Computed values

Compound, Case, Functional, Remark, Result
amorphous form of Ga₂O₃, "Ga atom (bonded to 4 O; 3.40 Å from the defect) at an O vacancy holding one H (charge +1; as H on metal; the missing O was bonded to 3 Ga; nearest metals Ga at 1.9 Å, Ga at 2.2 Å, Ga at 2.6 Å, Ga at 2.7 Å and Ga at 2.9 Å)", r2SCAN meta-GGA, "not checked against measurements; a learned potential made the glass; without the cell's charged background, about 0.2 eV higher per unit of positive charge; with the core hole its sign may differ", initial-state Ga 1s core-level shift (CLS) from the mean Ga binding energy in the defect-free film 0.18 eV; initial-state chemical shift of the Ga 1s XPS binding energy from the same atom's defect-free value 0.07 eV
the gas-phase insertion SiHCl3 + GeH2 → GeH3SiCl3, -, ωB97M-V//ωB97X-D3(BJ), this method missed its lab check on activation energies; a lower saddle may exist, "enthalpy of activation at 298 K (singlet pathway, from separated reactants) -5.6 kJ/mol"
HCHO adsorbed on Si/Ti-terminated Ti5Si3(0001), -, detailed balance with unit sticking on rev-vdW-DF2, this method missed its lab check on binding energies; the program warned about an electronic state, "desorption rate constant at 200 °C, log10(k/s⁻¹) -15.5; desorption rate constant at 300 °C, log10(k/s⁻¹) -9.8; desorption rate constant at 400 °C, log10(k/s⁻¹) -5.9"
β-Si₃N₄(0001) with NH₂ and NH coverages of 6.0 and 6.0 nm⁻², "band of the wag of NH2 bonded to Hf and Si (mixed with the twist of NH2 bonded to Hf and Si; the highest in wavenumber of 3 such; one mode per cell) at the reacting site before the step N-HfCl3* + N2H4 → N-HfCl2(NHNH2)* + HCl (earlier: HfCl4 binds at N-H and loses Cl as HCl), cell covering 1.5 square nanometres", r2SCAN+rVV10, not checked against measurements, infrared intensity per cell for polarization perpendicular to the surface 34 km/mol